{"compound": "reaction HCOOH* → HCO* + OH* on Ru(0001) precovered with 1.3 dmbd per nm²", "system": "1.59 nm² cell, dmbd: 2,3-dimethylbutadiene", "method": "harmonic transition-state theory on rev-vdW-DF2", "remark": "this method missed its lab check on clean surfaces' barriers; any barrier to entering the layer is left out", "log10(s_r) at 300 °C, with s_r the reactive sticking coefficient without blocking by the layer": 0.0}